Computed values

AlN(10-10), with one OH on each top Al and one H on each top N, after adsorbing 2.2 HCl per nm², periodic surface cell, 0.93 nm² in area
functional: r²SCAN+rVV10
remark: a rebuilt layer, which a real surface needn't reach; the starting surface has a lower form
highest occupied state of the slab's upper half relative to the vacuum level: -7.81 eV
lowest unoccupied state in the upper half of the slab, referenced to the vacuum level: -2.75 eV

rearranged form of amorphous Al2O3 with OH, periodic surface cell, 1.11 nm² in area
functional: r²SCAN+rVV10
remark: one patch of a glass that a learned potential made
highest occupied state of the slab's upper half relative to the vacuum level: -5.89 eV
lowest unoccupied state in the upper half of the slab, referenced to the vacuum level: -1.68 eV

rearranged form of bare β-Ga2O3(010), after replacing 0.7 O per nm² by S, periodic surface cell, 1.37 nm² in area
functional: HSE06//r²SCAN+rVV10
highest occupied state of the slab's upper half relative to the vacuum level: -7.39 eV
lowest unoccupied state in the upper half of the slab, referenced to the vacuum level: -4.35 eV

OH-terminated a-InGaZnO4 (rearranged) after substitution of Cl for 1.7 OH per nm², periodic surface cell, 1.16 nm² in area
functional: r²SCAN+rVV10
remark: one patch of a glass that a learned potential made
highest occupied state of the slab's upper half relative to the vacuum level: -7.21 eV
lowest unoccupied state in the upper half of the slab, referenced to the vacuum level: -4.85 eV

F-bearing a-SiO2 + 2.8 HF(ads)/nm² in a rearranged geometry, periodic surface cell, 1.45 nm² in area
functional: HSE06//r²SCAN+rVV10
remark: a rebuilt layer, which a real surface needn't reach; one patch of a glass that a learned potential made
highest occupied state of the slab's upper half relative to the vacuum level: -9.33 eV
lowest unoccupied state in the upper half of the slab, referenced to the vacuum level: -1.78 eV

surface of amorphous HfO2, initially clean, with HF adsorbed at an areal density of 0.8 nm⁻², periodic surface cell, 1.20 nm² in area
functional: r²SCAN+rVV10
remark: one patch of a glass that a learned potential made
highest occupied state of the slab's upper half relative to the vacuum level: -7.00 eV
lowest unoccupied state in the upper half of the slab, referenced to the vacuum level: -2.62 eV

reconstructed, initially clean β-Si3N4(0001) slab with 3 Cl substituted for each of 1.3 N atoms per nm², periodic surface cell, 1.50 nm² in area
functional: HSE06//r²SCAN+rVV10
remark: a rebuilt layer, which a real surface needn't reach
highest occupied state of the slab's upper half relative to the vacuum level: -7.44 eV
lowest unoccupied state in the upper half of the slab, referenced to the vacuum level: -3.18 eV

Si0.5Ge0.5(100)-(2×1), with one Cl on each dimer atom, after adsorbing 6.5 O per nm², 1.23 nm² cell
functional: HSE06//r²SCAN+rVV10
remark: a rebuilt layer, which a real surface needn't reach; one random arrangement of the alloy; r2SCAN+rVV10 missed its lab check on level shifts
highest occupied state of the slab's upper half relative to the vacuum level: -6.38 eV
lowest unoccupied state in the upper half of the slab, referenced to the vacuum level: -4.51 eV

Si(100)-(2×1), with one H on each dimer atom, after replacing 6.8 H per nm² by F, 1.18 nm² cell
functional: HSE06//r²SCAN+rVV10
remark: r2SCAN+rVV10 missed its lab check on level shifts
highest occupied state of the slab's upper half relative to the vacuum level: -7.08 eV
lowest unoccupied state in the upper half of the slab, referenced to the vacuum level: -5.41 eV